Calculated properties

CH₃C(CH₂)NC(CH₂)NC(CH₂)CH₃ on the Al/Cu-terminated η2-CuAl(001) surface, with a the longest and b the shortest cell axis / rev-vdW-DF2 (remark: this method missed its lab check) / formation energy (against CH4(g), NH3(g) and H2(g)) 6.88 eV
amorphous Si₃₀B₈O₇₂ (borosilicate glass, 4 B : 15 Si), reaction Si-O + HCl → Si-Cl + H-O of one molecule with one Si-O bond, at a typical Si–O–Si linkage of 130°, breaking bond 1.62 Å, target Si bonded to 4 O, leaving O to 2 Si / transition-state theory on r2SCAN+rVV10 (remark: not checked against measurements; the glass is a bond-switching model; may be several orders of magnitude too high; the highest of 2 saddles; rough, as the saddle's unstable mode wasn't resolved; no tunnelling or back reaction) / log10 of the rate constant in s⁻¹ (once the molecule is beside the bond, 25 °C) -4.3 / log10 of the rate per bond in s⁻¹ (in equilibrium with the gas at 1 bar, 25 °C) -22.8
indium zinc oxide (amorphous, 1 In per 5 Zn), O atom (neighbours Zn at 1.96 Å (which has 4 O), In at 2.09 Å (5 O), Zn at 2.12 Å (5 O), In at 2.19 Å (4 O); 3.59 Å from the defect) at an O vacancy holding one H (charge 0; as H on metal; the missing O was bonded to 3 In; nearest metals In at 2.1 Å, In at 2.2 Å, In at 2.8 Å, In at 3.5 Å and Zn at 3.6 Å) / LAK on r2SCAN geometries (remark: not checked against measurements; a learned potential made the glass; it may ionize in a larger cell; this form is never the stable one in HSE06) / isotropic ¹⁷O hyperfine coupling -50.2 MHz / principal ¹⁷O hyperfine value (smallest in size) -40.3 MHz / principal ¹⁷O hyperfine value (middle in size) -41.0 MHz / principal ¹⁷O hyperfine value (largest in size) -69.2 MHz
amorphous indium gallium zinc oxide with an atomic ratio of In:Ga:Zn = 3:1:2, In atom (bonded to 5 O; 3.68 Å from the defect) at an O vacancy (charge +2; the missing O was bonded to 2 In, 1 Ga and 1 Zn; nearest metals In at 2.0 Å, Ga at 2.1 Å, In at 2.6 Å, Zn at 2.8 Å and Zn at 3.2 Å) / r²SCAN (remark: such values missed their lab check, which had only other elements; a learned potential made the glass; includes a lasting rearrangement of the glass) / quadrupole coupling C_Q of ¹¹⁵In 197 MHz / field-gradient asymmetry η 0.79
initial complex formed between Ti(CH₃O)₂I₂ and CH₃OH in the gas phase before protolytic cleavage to Ti(CH₃O)₃I and HI, spin singlet / PW6B95-D3(BJ)//ωB97X-D3(BJ) (remark: not checked against measurements) / enthalpy at 298 K relative to the separated reactants -53.2 kJ/mol
Pb adatom on Al(100) / RPBE (remark: the same calculation in r2SCAN+rVV10 missed its lab check on barriers) / hopping diffusion barrier in the easiest direction 0.458 eV
the reaction AlH(CH3)2* → AlH(CH3)* + CH3* on Al-terminated γ-TiAl(110) precovered with 4.4 N(CH3)2 per nm², 1.37 nm² cell / optB88-vdW//rev-vdW-DF2 (remark: the same calculation in rev-vdW-DF2 missed its lab check on clean surfaces' barriers; the layer rearranges into a higher form than its reference, and a lower one may exist; an adsorbed state may be short-lived; only an estimate, as no saddle converged; further bonds break past the saddle) / activation barrier from the adsorbed reactant 0.64 eV
the gas-phase silylation WBr5 + SiH2Cl2 → W(SiHCl2)Br4 + HBr / ωB97M-V//ωB97X-D3(BJ) / Eckart tunneling factor at the highest transition state (100 °C) 1 / Eckart tunneling factor at the highest transition state (200 °C) 1 / Eckart tunneling factor at the highest transition state (300 °C) 1 / Eckart tunneling factor at the highest transition state (400 °C) 1
single tin adatom at the B-type step edge, with its triangular microfacet, on silver (111) / RPBE (remark: the same calculation in r2SCAN+rVV10 missed its lab check on metal adatoms; the adatom is metastable, as it's lower once it enters or rearranges the surface) / adsorption energy at the step's foot, from the free atom (negative if bound) -2.976 eV
(Mg, Si)-codoped w-AlN with Mg on 16.7% and Si on 16.7% of cation sites, (0001) layer under equibiaxial strain of -3%, one Al₃₂Mg₈Si₈N₄₈ special quasi-random cell, domain-wall-free polarity inversion through the h-BN-like layered structure / PBEsol (remark: not checked against measurements) / switching barrier 615.0 meV per formula unit / energy of the reversed state relative to the start, with the dopants left in place 0.5 meV per formula unit / spontaneous polarization (half the charge switched along c) 148.5 μC/cm²
O-site F dopant in amorphous InGaZnO (In/Ga/Zn = 2/3/1), in place of O that was bonded to Ga at 1.88 and 2.02 Å, Zn at 2.12 Å and In at 2.22 Å, Fermi energy at the conduction band edge, with respect to ½F₂ and ½O₂ / HSE06 (relaxed in HSE06) (remark: a learned potential made the glass; not checked against measurements; one site in one model; includes a lasting rearrangement of the glass) / formation energy (charge +1) -0.82 eV
GaN(0001) at θ(F) = 0.75 ML with respect to top-layer Ga, ligand transfer F* + Hacac → acac* + HF, which hands acac to a top Ga atom (originally bonded to 3 N and 3 F), simulation cell with a 1.40 nm² cross-section parallel to the surface / rev-vdW-DF2//r2SCAN+rVV10 (remark: not checked against measurements; other bonds change too; the polar slab has an unscreened field) / reaction energy (from the separated reactants to the separated products) -1.37 eV / reaction energy (from the separated reactants to the adsorbed products, before desorption) -2.49 eV / desorption energy of the gaseous product 1.12 eV
adsorbate-free Rh(111), band of the bend of CH bonded to two C and Co (the 2nd highest in wavenumber of 6 such; one mode per cell) at the reacting site after the step CoCp(CO)2 → Co(C5H5)(CO)* + CO*, cell covering 1.0 square nanometres / rev-vdW-DF2 (remark: such values missed their lab check in r2SCAN+rVV10; the product may have lower forms) / harmonic wavenumber 1238 cm-1
FeAl in Pm3̄m, sheared along [1̄1̄1] on (112), cell otherwise free to relax / r²SCAN (remark: a lower, probably false magnetic state was set aside; run without spin, though a magnetic state lies lower at the highest stress) / stiffness of the softest long-wavelength acoustic wave (at 7% shear strain) 69.9 GPa
Al₃V in I4/mmm, Nᵢ-v_V, tetragonal D0_22-ordered, space group I4/mmm (No. 139) / RPBE + defect scattering theory (remark: not checked against measurements; only the initial slope, as a whole at.% may add far less) / residual resistivity in the dilute limit (averaged over directions) 162 μΩ cm per at.%
beta-Ga₂O₃, In_Ga-V_Ga, charge -1, spin 1, on the Ga site with 4 O at a mean 1.84 Å and the Ga site with 6 O at a mean 2.00 Å, about Cs symmetry, nucleus: In with 6 O at 2.08 to 2.23 Å, part of the defect, 3.51 Å from the atom with the most spin / PBEsol on HSE06 geometries (remark: the isotropic part lacks core polarization) / isotropic ¹¹⁵In hyperfine coupling a -1.81 MHz / axial ¹¹⁵In hyperfine coupling b (A∥ = a + 2b) 0.13 MHz
N on O's site near the interface of amorphous Al2O3 on amorphous InGa3Zn2O8, 0.2 Å into the amorphous InGa3Zn2O8 from interface 1, at a site bonded to 1 Al + 1 Ga + 1 Zn / TASK (remark: one site in one model; not converged with the cell's size; the same calculation in HSE06 missed its lab check) / effective correlation energy U (charge 0) 1.00 eV
SnS2 in P-3m1, 1T polytype, in shear on (0001) along [-1100], other stresses relaxed / r2SCAN+rVV10 (remark: the indices depend on the axes' setting, which may be turned 180° about c from the usual one) / volume change (at 1.4% shear strain) 0.0 % / volume change (at 3.5% shear strain) 0.3 % / volume change (at 7% shear strain) 1.2 % / volume change (at 8.8% shear strain) 1.8 % / volume change (at 10.5% shear strain) 2.6 % / volume change (at 12.2% shear strain) 3.5 %
Ge on Hf's site near the interface of amorphous HfO2 on amorphous SiO2, 0.1 Å into the amorphous HfO2 from interface 2, at a site bonded to 7 O / HSE06 (remark: one site in one model; not converged with the cell's size; this method missed its lab check) / effective correlation energy U (charge 0) 3.59 eV
oxidative addition Co(CH₂CHCH₂)(CO)₂(g) + HI(g) → CoH(CH₂CHCH₂)I(CO)₂(g) / transition-state theory with Eckart tunneling on PW6B95-D3(BJ)//ωB97X-D3(BJ) (remark: the same calculation in ωB97M-V missed its lab check on rates; overstated, as the saddle lies below the reactants; may be far slower at low pressure) / log10 of the rate constant in cm³ molecule⁻¹ s⁻¹ (100 °C, high-pressure limit) -13.7 / log10 of the rate constant in cm³ molecule⁻¹ s⁻¹ (200 °C, high-pressure limit) -13.8 / log10 of the rate constant in cm³ molecule⁻¹ s⁻¹ (300 °C, high-pressure limit) -13.8 / log10 of the rate constant in cm³ molecule⁻¹ s⁻¹ (400 °C, high-pressure limit) -13.7
a single Mg adatom on Cu(110) / transition-state theory on r2SCAN+rVV10 (remark: this method missed its lab check on barriers; only a scale, as the barrier is under 3 kT) / rate per path of hopping in the easiest direction (250 °C) 1.6e+11 s⁻¹ / rate per path of hopping in the easiest direction (400 °C) 3e+11 s⁻¹
gaseous GaCl2(hfac), name: dichloro(hexafluoroacetylacetonato)gallium / PBE0-D3(BJ)//ωB97X-D3(BJ) (remark: not checked against measurements) / vertical ionization energy 10.58 eV / adiabatic ionization energy 10.10 eV / vertical electron affinity 2.22 eV / adiabatic electron affinity 2.80 eV / anion vertical detachment energy 3.34 eV
InN (space group P6_3mc) doped with 8.9×10²⁰ cm⁻³ of Se replacing 2.78% of the N atoms, periodic dopants in the neutral charge state, lattice vectors of the r2SCAN-relaxed undoped host, spin-orbit effects omitted / LAK on r2SCAN geometries (remark: not checked against measurements) / Fermi level above the conduction band edge (undoped host with as many electrons in jellium) 1.523 eV
bare, unpassivated (1̄11) surface of the monoclinic polymorph of ZrO₂, F atom (bonded to C, and to Zr of the surface; one of 2 alike) of intact adsorbed octafluorocyclobutane, surface coverage 0.75 nm⁻² / HSE06 ΔSCF on r2SCAN+rVV10 geometries (remark: not checked against measurements) / core-level F 1s binding-energy shift (relative to F bonded to C in gaseous C4F8) -0.57 eV
CdTe:Br (F-43m, N_Br = 9.0×10²⁰ cm⁻³, 6.25% of Te sites), ordered doping with neutral centers, lattice parameters constrained to undoped r2SCAN+rVV10 values, excluding spin-orbit coupling / HSE06 on r2SCAN geometries (remark: this method missed its lab check; the sampled k-points may miss some valleys) / rise of the absorption edge (undoped host with as many electrons in jellium) 1.288 eV / optical effective mass (undoped host with as many electrons in jellium) 0.354 m_e / unscreened plasma energy (undoped host with as many electrons in jellium) 1.88 eV
gaseous CO(OH)2, name: carbonic acid / G0W0@ωB97X-D3(BJ)//ωB97X-D3(BJ) / binding energy of occupied level 7 (counted from the highest, with levels of like energy grouped) 17.8 eV / binding energy of occupied level 8 (counted from the highest, with levels of like energy grouped) 19.0 eV
Mn substituting for Sc at the Σ11 (113)[11̄0] symmetric tilt grain boundary of L1₂ Al₃Sc, with 0.9 solute atoms per square nanometre / PBEsol (remark: not checked against measurements) / segregation energy from the same sort of site in bulk Al3Sc (negative if bound) (most stable site) -0.67 eV
baddeleyite-type HfO₂, Zr_Hf-Hᵢ, charge 0, spin 1/2, about C1 symmetry, nucleus: Hf with 7 O at 2.04 to 2.26 Å, 5.67 Å from the atom with the most spin / PBEsol on HSE06 geometries (remark: this charge is never the stable one) / net spin on the atom (in its Voronoi cell) 0.007 electrons
diamond-cubic Ge in Fd-3m, B on Ge's site next to S on Ge's site, at the measured lattice, charge 0, spin 1/2, about Cs symmetry, nucleus: Ge with 4 Ge at 2.45 Å, 6.12 Å from the atom with the most spin, mean of 2 alike / HSE06 (remark: the isotropic part lacks core polarization) / principal ⁷³Ge hyperfine value (smallest in size) -10.4 MHz / principal ⁷³Ge hyperfine value (middle in size) -10.6 MHz / principal ⁷³Ge hyperfine value (largest in size) -13.7 MHz
an extra Ta atom in amorphous Ru80P20, relaxed from the largest voids, mean over sites / r²SCAN (remark: not checked against measurements; a learned potential made the glass) / solution energy (against bulk Ta) -0.30 eV
the aqueous cleavage of the Sn-O bond of Sn(OH)-OSnOH (a cluster model of SnO) by HF with H3O⁺, 3 further explicit waters, etchant at 1 mol/L, its parts already together, a path on which the metal first binds the new group / ωB97M-V/SMD//B3LYP-D4 (remark: this method missed its lab check; no saddle was found, so a constrained structure stands in for it; includes the metal's uptake of water; the metal may hold too few waters; forms with a further bridge, which can be much lower, were left out) / electronic energy of the second transition state relative to the separated reactants (Sn-O breaks) -194.5 kJ/mol
reaction Mo(CH2CHCH2)Cp(CO)2* → MoCp(CO)2* + CH2CHCH2* on Mo(110) precovered with 9.1 CO per nm², 1.75 nm² of surface per periodic cell / optB88-vdW//rev-vdW-DF2 (remark: the same calculation in rev-vdW-DF2 missed its lab check on clean surfaces' barriers; the barrier may be far too high, as the path may not begin at the reactant's lowest pose; the clean surface's value is doubtful) / energy of the transition state less that on the clean surface, both relative to the gas 3.06 eV